Experimentally, unstrained MgGeN2 (Pna21) has a density of 4.41 g/cm³ (X-ray density, X-ray powder diffraction). Within DFT (PBEsol), magnesium germanium nitride (P3m1) (+1% biaxial strain in the (0001) plane) is found to have a unit-cell parameter a of 3.241 Å, a c lattice constant of 5.343 Å, a theoretical density of 4.268 g cm⁻³, an avg. NN distance r<sub>NN</sub> of 1.883 Å, a maximum distance from N to its first-shell neighbors of 2.149 Å and an ε<sub>⊥</sub> (normal to the (0001) plane) of -0.489 %.

Within DFT (PBEsol), SnCdCu<sub>2</sub>O<sub>4</sub> (P-3m1) (+1.5% biaxial strain in the (0001) plane) is found to have a unit-cell parameter a of 3.463 Å, a c lattice constant of 11.36 Å, a theoretical density of 5.944 g cm⁻³, an avg. NN distance r<sub>NN</sub> of 1.900 Å, a shortest center-to-vertex distance in the O coordination polyhedron of 1.751 Å and a maximum distance from O to its first-shell neighbors of 1.843 Å.